DFT results

formula & space group & case & method & remark & result \\
\hline
CsMnVCl6 & P312 & - & PBEsol & - & mean density of states in a window of roughly ±0.2 eV centred on E$_{F}$ 0.772 states/eV per atom; spin polarization near the Fermi level 100 %; G$_{H}$ 7.89 GPa; Young's modulus E in the Hill approximation 20.81 GPa; C$_{11}$ 36.50 GPa; C$_{12}$ 15.18 GPa \\
NiAgCu$_{2}$ & I4/mmm & (100) surface, 9.3 Å film & HISS & - & mean density of states in a window of roughly ±0.2 eV centred on E$_{F}$ 0.236 states/eV per atom \\
IrIn2O6 & Pnnm & (001) surface, 13.1 Å film & LDA & - & mean density of states in a window of roughly ±0.2 eV centred on E$_{F}$ 0.548 states/eV per atom \\
Ir$_{8}$Co & I4/mmm & - & PBEsol & - & mean density of states in a window of roughly ±0.2 eV centred on E$_{F}$ 0.999 states/eV per atom \\
Si$_{2}$Te & Cmcm & - & HSE06 & - & mean density of states in a window of roughly ±0.2 eV centred on E$_{F}$ 0.027 states/eV per atom \\
SrLa$_{4}$Se$_{5}$ & I4/mmm & - & r2SCAN+D3(BJ) & - & mean density of states in a window of roughly ±0.2 eV centred on E$_{F}$ 0.526 states/eV per atom \\
In10Sn4Bi & I4/m & (100) surface, 11.2 Å film & HSE06 & doubtful & mean density of states in a window of roughly ±0.2 eV centred on E$_{F}$ 0.256 states/eV per atom \\
Pd$_{2}$In & Pnma & (001) surface, 16.5 Å film & PBEsol & - & mean density of states in a window of roughly ±0.2 eV centred on E$_{F}$ 0.400 states/eV per atom \\